Simulation summary

Formula; Symmetry; System; Method; Remark; Seebeck coefficient at 600 K (doping 1e+18 per cm³) [μV/K]; Seebeck coefficient at 600 K (doping 1e+19 per cm³) [μV/K]; Seebeck coefficient at 600 K (doping 1e+20 per cm³) [μV/K]; Seebeck coefficient at 600 K (doping 1e+21 per cm³) [μV/K]
monoclinic MoP4 (molybdenum tetraphosphide); C2/c; holes; r²SCAN with spin–orbit coupling; The undoped crystal's own electrons and holes change the coefficient by 10 μV/K or more up to 10²⁰ per cm³ at 300 K, up to 10²⁰ at 600 K and up to 10²⁰ at 900 K, and the second set's often at heavier doping and lower temperature too. Those values, of which some even have their sign reversed, hang on the overlap, and on giving electrons and holes the same relaxation time. r2SCAN can close a real gap. HSE06 gives these bands a gap of 0.03 eV; -18; -17; 0; 45